{"compound": "rs-Al0.67Sc0.33N with 4.17 cation% Zn and 4.17 cation% Ti", "system": "cell and ions relaxed to zero stress, single Al28Sc16Ti2Zn2N48 SQS cell", "method": "r²SCAN+rVV10", "ECN(Al)": 5.8, "average length of bonds to Al [Å]": 2.072, "ECN(Sc)": 5.9, "average length of bonds to Sc [Å]": 2.165, "ECN(Zn)": 5.8, "average length of bonds to Zn [Å]": 2.179}
{"compound": "reaction Ta((CH3)3CN)(N(CH3)2)3(g) + Si2H6(g) → TaSi2(s) + CH3C(CH2)CH3(g) + 2 CH3NCH2(g) + 2 HCN(g) + 13/2 H2(g)", "method": "ωB97M-V with measured sublimation enthalpies and rev-vdW-DF2's formation energy of the solid", "remark": "this method missed its lab check", "ΔH(298 K) of reaction [eV]": 4.88}
{"compound": "monoclinic YAl3N4", "space_group": "Cm, monoclinic", "system": "fluorine at an interstitial site (F_i), alloy with an ordered atomic arrangement", "method": "r2SCAN meta-GGA", "remark": "the spin is unsure; a lower state may be missing", "number of unpaired electrons in the -1 charge state": 0.0}
{"compound": "Cr on W's site beside a vacancy of Se in free-standing monolayer 2H-WSe2", "method": "HSE06 hybrid DFT", "remark": "such sites, shapes and spins missed their lab check", "M_tot (spin only, q = +1) [Bohr magnetons]": 3, "d_min(Cr–Se) in charge state +1 [Å]": 2.41, "Bader charge of Cr for the defect in charge state +1 [e]": 1.03, "d_min(Cr–Se) in charge state 0 [Å]": 2.43, "Bader charge of Cr for the defect in charge state 0 [e]": 1.03, "d_min(Cr–Se) in charge state -1 [Å]": 2.44}
{"compound": "gas-phase dissociative ionization e⁻ + MePO3H2 → CH3P(O)OH⁺ + OH + 2 e⁻", "system": "parent molecule: methylphosphonic acid", "method": "CCSD(T)//ωB97X-D3(BJ)", "remark": "not checked against measurements", "thermochemical threshold Eth(0 K) [eV]": 12.67}
{"compound": "monoclinic Ca2Ir2Si", "space_group": "C2/c, monoclinic", "system": "r2SCAN-relaxed structure, b < c < a", "method": "r²SCAN + Boltzmann transport with a constant mean free path", "remark": "this method missed its lab check; the bands' parts of the mean Hall coefficient nearly cancel, so unequal scattering could change even its sign; so anisotropic that a polycrystal's value can lie far from the mean", "ordinary Hall coefficient R0 in the weak-field limit at 295 K, averaged over directions (negative for electron-like carriers) [×10⁻¹⁰ m³/C]": 1.80}
{"compound": "Ge-for-Se substitution in a freestanding 1T-phase PtSe2 monolayer", "method": "rev-vdW-DF2", "remark": "such values missed their lab check", "(1+/0) donor level above the valence band [eV]": -0.11, "donor ionization energy (1+/0) [eV]": 1.41, "(+1/0) charge transition level relative to the vacuum level [eV]": -5.97, "acceptor ionization energy (0/1-) [eV]": 1.20, "(0/1-) acceptor level below the conduction band [eV]": 0.10, "(0/-1) charge transition level relative to the vacuum level [eV]": -4.66}
{"compound": "gaseous Ir(N2)", "system": "name: (dinitrogen)iridium", "method": "ωB97M-V//ωB97X-D3(BJ)", "Ir 6s contribution to the hole orbital after ionisation without geometry relaxation [%]": 51, "Ir 5d contribution to the hole orbital after ionisation without geometry relaxation [%]": 47, "root-mean-square radius of the orbital emptied on vertical ionisation [Å]": 1.5}
{"compound": "a 2-atom Co cluster on TiN(111), with a full layer of NH in the places of the next N", "system": "lowest form found, unreacted with the surface", "method": "r²SCAN+rVV10", "remark": "this method missed its lab check; rests on an intact structure that is metastable against reacting with the surface; an idealized termination", "island binding energy per atom with respect to well-separated adatoms (> 0 if bound) [eV]": 0.07, "ΔE for detaching one adatom to infinite separation on the surface [eV]": 0.14, "average binding energy per atom of the supported cluster, free-atom reference (positive = bound) [eV]": 3.10}
{"compound": "reaction Hf(N(CH3)2)2(NH2)* → Hf(N(CH3)2)(NH2)* + N(CH3)2* on Hf/N-terminated HfN(100)", "method": "optB88-vdW//rev-vdW-DF2", "remark": "this method puts whole depositions too far uphill; the program warned about an electronic state", "ΔEr (each adsorbed species calculated separately) [eV]": 0.14}
{"compound": "α-quartz SiO2", "space_group": "P3_221, trigonal", "system": "zinc on the silicon site (Zn_Si), total spin moment of 0 μB in the 0 charge state and 1 μB in the -1 charge state", "method": "r2SCAN meta-GGA", "remark": "the spin is unsure; a lower electronic state was found; such values missed their lab check", "E(q = 0, Req of q = -1) − E(q = 0, Req of q = 0) [eV]": 0.43, "E(q = -1, Req of q = 0) − E(q = -1, Req of q = -1) [eV]": 5.25}
{"compound": "H_i defect in amorphous In-Ga-Zn oxide, cation ratio In:Ga:Zn = 3:1:1", "system": "charge -1, H bonded to an O whose neighbours are Zn at 2.01 Å, In at 2.13 Å, In at 2.63 Å, next O at 2.11 Å from the H", "method": "r2SCAN meta-GGA", "remark": "a learned potential made the glass; this method's wavenumbers just missed their lab check", "harmonic wavenumber of the O–H stretching mode [cm-1]": 3597, "d_O-H [Å]": 0.973, "Bader net charge on hydrogen [e]": 0.58}
{"compound": "m-HfO2", "system": "silver on the hafnium site (Ag_Hf), total spin moment of 0 μB in the -1 charge state and 1 μB in the -2 charge state", "method": "HSE06 hybrid DFT", "remark": "the host also self-traps holes; such values missed their lab check", "0 K emission peak width (FWHM) for capture of a VBM hole by the -2 charge state [eV]": 0.48}
{"compound": "the reaction Al(CH3CH(CH2)CH3)(EtCp)* → Al(CH3CH(CH2)CH3)* + (EtCp)* on Al-terminated RuAl(100)", "method": "harmonic transition-state theory on optB88-vdW//rev-vdW-DF2", "remark": "the same calculation in rev-vdW-DF2 missed its lab check on barriers", "log10 of the forward rate constant in s⁻¹ at 200 °C": 4.7, "log10 of the forward rate constant in s⁻¹ at 300 °C": 6.2, "log10 of the forward rate constant in s⁻¹ at 400 °C": 7.3, "lg(k_rev/s⁻¹) at 300 °C, site-normalised, unit coverages": 7.9}
{"compound": "amorphous multicomponent oxide with In, Ga and Zn cations in a mole ratio of 1:2:1", "system": "O atom (bonded to 2 In, 1 Ga and 1 Zn at 1.87 to 2.48 Å), non-defective cell, melt-quench realization 4", "method": "HSE06 on r²SCAN geometries", "remark": "such values missed their lab check; a learned potential made the glass; the sign means little, as η is near 1", "NQCC C_Q for ¹⁷O [MHz]": 2.87}
{"compound": "gaseous VH⁻", "system": "quartet, anion of: vanadium monohydride", "method": "ωB97X-D3(BJ)", "net atomic charge of vanadium in the Hirshfeld scheme [e]": -0.72, "net atomic charge of hydrogen in the Hirshfeld scheme [e]": -0.28, "Hirshfeld spin population on the V atom": 3.01, "Hirshfeld spin population on the H atom": -0.01}
{"compound": "splitting of surface-bound Ta(NH3)Br4 into surface-bound TaBr4 and NH3 on the nitrogen-terminated (10-11) face of the epsilon phase of TaN", "method": "optB88-vdW//rev-vdW-DF2", "remark": "this method puts whole depositions too far uphill", "ΔEr (each adsorbed species calculated separately) [eV]": -0.94}
{"compound": "gas-phase reaction SiCl3(CH2CH2CH3) + Si(OCH3)(OSiH3)3 → SiCl2(OCH3)(CH2CH2CH3) + SiCl(OSiH3)3", "system": "second reactant: a molecular model of a methoxy group; surface modeled: silica", "method": "CCSD(T)//ωB97X-D3(BJ)", "remark": "not checked against measurements", "ΔrH(298 K) [kJ mol⁻¹]": -5.6}
{"compound": "gas-phase dissociative ionization e⁻ + GaMe2Cl → GaMe2 + Cl⁺ + 2 e⁻", "method": "PBE0-D3(BJ)//ωB97X-D3(BJ)", "remark": "not checked against measurements", "thermochemical threshold Eth(0 K) [eV]": 17.64}
{"compound": "the gas-phase reaction Mo(CH2CHCHCH2)3 → Mo(CH2CHCHCH2)2 + CH2CHCHCH2", "method": "CCSD(T)//PBE0-D3(BJ)", "remark": "not checked against measurements; a ground state's spin is unsure", "ΔrH(298 K) [kJ mol⁻¹]": 186.0}
{"compound": "interstitially incorporated Sn in amorphous Ru50Ta50", "system": "starting positions at the largest voids, after relaxation, mean over sites", "method": "r2SCAN meta-GGA", "remark": "not checked against measurements; a learned potential made the glass; other atoms move most in some hops; some hops end in hardly any well", "transition-state solution energy for the easiest hop, relative to bulk tin [eV]": 2.13}
{"compound": "clean Si(100)-p(2×2) with buckled dimers", "system": "F atom (bonded to Si of the surface; F-surface Si 1.60 Å) of reacted NF3 (split into N (on Si) and 3 × F (on Si)), adsorbed at an areal density of 0.85/nm²", "method": "r²SCAN ΔSCF on r²SCAN+rVV10 geometries", "remark": "other products may be lower", "binding energy Eb of the fluorine 1s level with respect to the vacuum level of the surface without adsorbates (calibrated to one measured line) [eV]": 690.48}
{"compound": "hydroxylated monoclinic ZrO2(-111), with 4.5 bridging OH per nm²", "system": "HfCl4 adsorbed on a full inhibitor layer of trimethoxy(propyl)silane (bound by Si(nPr)(OMe)3 + H* → SiC5H13O2* + CH4O; 2.3 per nm²), 1.33 nm² cell", "method": "ωB97M-V//r²SCAN+rVV10", "remark": "not checked against measurements; includes a rearrangement of the surface", "energy of molecular adsorption, with negative values meaning bound [eV]": -0.45}
{"compound": "gaseous NbO2(OH)", "system": "name: hydroxodioxoniobium", "method": "ωB97M-V//ωB97X-D3(BJ)", "energy of the relaxed cation relative to the cation at the neutral geometry [eV]": -0.49, "ΔE_relax (anion, neutral geometry → anion geometry) [eV]": -0.15}
{"compound": "atomic H coadsorbed with 13.8 preadsorbed CH per nm² on Ru(0001)", "system": "surface cell area 1.02 nm²", "method": "RPBE//rev-vdW-DF2", "remark": "the same calculation in rev-vdW-DF2 missed its lab check on clean surfaces", "reaction energy of formation from gaseous H2 [eV]": 0.11, "change in adsorbate binding energy from the clean surface (positive = weakened, negative = strengthened) [eV]": 0.58}
{"compound": "the reaction SiCl2OH* → SiClOH* + Cl* on Si-terminated tetragonal MoSi2(112)", "method": "optB88-vdW//rev-vdW-DF2", "remark": "not checked against measurements", "ΔEr (each adsorbed species calculated separately) [eV]": -0.27}
{"compound": "added Cu atom in a-SiN:H (H content 20 at.%)", "system": "EF = (E_VBM + E_CBM)/2", "method": "DD-PBE0 on r²SCAN geometries", "remark": "not checked against measurements; the glass is a bond-switching model; the guest binds to a flaw of the glass in some cells", "lowest-energy charge state [e]": 1}
{"compound": "MoOCl4* → MoCl4* + O* on Mo(110) precovered with 5.3 NH/nm²", "system": "surface cell area 1.12 nm²", "method": "RPBE//rev-vdW-DF2", "remark": "the layer rearranges into a higher form than its reference, and a lower one may exist; a pose with a barely broken bond is lower; an adsorbed state may be short-lived; it may split as it lands", "transition-state energy relative to the adsorbed reactant [eV]": 0.13}
{"compound": "N2 adsorbed on bare C54-TiSi2(001)", "system": "coverage 0.64 per nm², intact", "method": "RPBE", "remark": "may include a relaxation of the slab itself; the thin slab distorts; the surface is metastable, as it has a lower form; a bond of the surface opens", "minimum N-Ti distance between adsorbate N and surface Ti [Å]": 2.07}
{"compound": "[Zn(H2O)6]^2+ + C2H3N3 <=> [Zn(C2H3N3)(H2O)5]^2+ + H2O (aqueous)", "system": "ligand, in any protonation state: 1,2,3-triazole", "method": "PBE0-D3(BJ)/SMD//B3LYP-D4 with no outer waters", "remark": "the same calculation in ωB97M-V/SMD missed its lab check; the method's mean absolute error on like measurements is 8.8 log units", "log10 of the association constant at 25 °C": 0.7}
{"compound": "adsorbed N(CH3)2 on the Al/Ni-terminated (110) surface of NiAl", "system": "surface cell area 0.94 nm²", "method": "RPBE//rev-vdW-DF2", "remark": "not checked against measurements; the surface itself rearranges; at best metastable in rev-vdW-DF2", "mean formation energy per adsorbate at 6.4 per nm², referenced to CH4(g), NH3(g) and H2(g) [eV]": 3.66}
{"compound": "decomposition of surface-bound SiF2N(CH3)2 to surface-bound N(CH3)2 and SiF2 on silicon-terminated NbSi2(10-12)", "method": "optB88-vdW//rev-vdW-DF2", "remark": "not checked against measurements", "ΔEr (each adsorbed species calculated separately) [eV]": 0.37}